Calculated properties

hexagonal magnesium aluminum boride (Mg₂Al₃B₁₀) [P6/mmm]; r2SCAN; spectral reflectance R(λ) at 450 nm: 48 %; spectral reflectance R(λ) at 550 nm: 42 %; spectral reflectance R(λ) at 633 nm: 40 %; spectral reflectance R(λ) at 650 nm: 41 %
trigonal silver gold fluoride (AgAuF) [P3m1]; r2SCAN; spectral reflectance R(λ) at 450 nm: 31 %; spectral reflectance R(λ) at 550 nm: 33 %; spectral reflectance R(λ) at 633 nm: 33 %; spectral reflectance R(λ) at 650 nm: 32 %
Hg2UF6 [P-31m]; r2SCAN+rVV10; spectral reflectance R(λ) at 450 nm: 17 %; spectral reflectance R(λ) at 550 nm: 10 %; spectral reflectance R(λ) at 633 nm: 5 %; spectral reflectance R(λ) at 650 nm: 5 %
Ta2NbGe6 [C222]; r2SCAN; spectral reflectance R(λ) at 450 nm: 56 %; spectral reflectance R(λ) at 550 nm: 58 %; spectral reflectance R(λ) at 633 nm: 56 %; spectral reflectance R(λ) at 650 nm: 55 %
C14 Laves phase DyMg₂ [P6₃/mmc]; r2SCAN; spectral reflectance R(λ) at 450 nm: 54 %; spectral reflectance R(λ) at 550 nm: 47 %; spectral reflectance R(λ) at 633 nm: 52 %; spectral reflectance R(λ) at 650 nm: 54 %
tetragonal intermetallic Zr₅MoRu₄ [P4/mmm]; r2SCAN; spectral reflectance R(λ) at 450 nm: 50 %; spectral reflectance R(λ) at 550 nm: 52 %; spectral reflectance R(λ) at 633 nm: 57 %; spectral reflectance R(λ) at 650 nm: 57 %
orthorhombic intermetallic LaAg₃Ga₂ [Cmmm]; r2SCAN; spectral reflectance R(λ) at 450 nm: 53 %; spectral reflectance R(λ) at 550 nm: 60 %; spectral reflectance R(λ) at 633 nm: 59 %; spectral reflectance R(λ) at 650 nm: 60 %
tetragonal intermetallic TaRhPd [I4mm]; r2SCAN; spectral reflectance R(λ) at 450 nm: 55 %; spectral reflectance R(λ) at 550 nm: 46 %; spectral reflectance R(λ) at 633 nm: 43 %; spectral reflectance R(λ) at 650 nm: 43 %
orthorhombic intermetallic HfCu₆Zn₅ [Cmmm]; r2SCAN; spectral reflectance R(λ) at 450 nm: 62 %; spectral reflectance R(λ) at 550 nm: 64 %; spectral reflectance R(λ) at 633 nm: 64 %; spectral reflectance R(λ) at 650 nm: 64 %
TiRh2Cu [P4/mmm]; r2SCAN; spectral reflectance R(λ) at 450 nm: 69 %; spectral reflectance R(λ) at 550 nm: 66 %; spectral reflectance R(λ) at 633 nm: 62 %; spectral reflectance R(λ) at 650 nm: 62 %
hexagonal intermetallic ScZr₆In [P6̄m2]; r2SCAN; spectral reflectance R(λ) at 450 nm: 56 %; spectral reflectance R(λ) at 550 nm: 58 %; spectral reflectance R(λ) at 633 nm: 59 %; spectral reflectance R(λ) at 650 nm: 59 %
orthorhombic intermetallic Li₆Au₅Cd [Immm]; r2SCAN; spectral reflectance R(λ) at 450 nm: 81 %; spectral reflectance R(λ) at 550 nm: 82 %; spectral reflectance R(λ) at 633 nm: 79 %; spectral reflectance R(λ) at 650 nm: 79 %
orthorhombic intermetallic Pd₂Cu₂Zn₇ [Imm2]; r2SCAN; spectral reflectance R(λ) at 450 nm: 56 %; spectral reflectance R(λ) at 550 nm: 63 %; spectral reflectance R(λ) at 633 nm: 70 %; spectral reflectance R(λ) at 650 nm: 72 %
orthorhombic chromium iron boride (CrFe₃B₂) [Fmm2]; r2SCAN; spectral reflectance R(λ) at 450 nm: 57 %; spectral reflectance R(λ) at 550 nm: 58 %; spectral reflectance R(λ) at 633 nm: 56 %; spectral reflectance R(λ) at 650 nm: 57 %
NH4AgCl3 [P-4m2]; r2SCAN; spectral reflectance R(λ) at 450 nm: 3 %; spectral reflectance R(λ) at 550 nm: 18 %; spectral reflectance R(λ) at 633 nm: 38 %; spectral reflectance R(λ) at 650 nm: 41 %
tetragonal intermetallic Mn₃Fe [P4/mmm]; r2SCAN; spectral reflectance R(λ) at 450 nm: 53 %; spectral reflectance R(λ) at 550 nm: 64 %; spectral reflectance R(λ) at 633 nm: 64 %; spectral reflectance R(λ) at 650 nm: 64 %